First-principles data

## Ba<sub>3</sub>MgO<sub>4</sub> [P4/nmm]
r2SCAN meta-GGA results
magnetization M: 0.00 μB/atom

## Mg<sub>3</sub>VN<sub>2</sub>Se<sub>2</sub> [Pc]
r2SCAN+rVV10 results
E<sub>f</sub>: -1.29 eV/atom

## Ba<sub>2</sub>LaTi<sub>3</sub>H<sub>3</sub>O<sub>6</sub> [P-3m1]
r2SCAN meta-GGA results
average volume per atom: 12.7 Å³/atom

## KP<sub>3</sub>I<sub>4</sub> [P-1]
r2SCAN+rVV10 results
magnetization M: 0.00 μB/atom